{"formula": "trigonal Nb3Pt2B7", "sg": "P-3m1", "case": "(01-19)-oriented surface", "xc": "DFT-r2SCAN", "E_vac − EF [eV]": 4.7}
{"formula": "rhombohedral Hf2BN", "sg": "R3m", "xc": "DFT-r2SCAN", "formation enthalpy [eV/atom]": -1.4}
{"formula": "CsRbPdGe2", "sg": "C2", "case": "(110) surface", "xc": "r²SCAN+rVV10", "surface formation energy [J m-2]": 0.3}
{"formula": "orthorhombic ScMnAl", "sg": "Imma", "xc": "DFT-r2SCAN", "formation enthalpy [eV/atom]": -0.4}
{"formula": "tetragonal Ti4N5", "sg": "I4/m", "case": "(001)-oriented surface", "xc": "DFT-r2SCAN", "remark": "on (001), N next to Ti, H to N and Ti", "DFT-r2SCAN reaction barrier for NH3 dissociation from the adsorbed molecular precursor [eV]": 0.75, "r2SCAN saddle-point energy for NH3 dissociation [eV]": -0.1}
{"formula": "HfZrPd2Au4", "sg": "P2/c", "case": "(010) surface", "xc": "DFT-r2SCAN", "E_vac − EF [eV]": 4.5}
{"formula": "Sb2TeSe5", "sg": "Cmcm", "case": "(110) surface", "xc": "r²SCAN+rVV10", "surface formation energy [J m-2]": 0.1}
{"formula": "Zn4TiMo3O12", "sg": "Cm", "xc": "DD-RSH-CAM with spin-orbit coupling", "calculated energy by which the lowest direct gap exceeds the band gap with the DD-RSH-CAM functional [eV]": 0.00}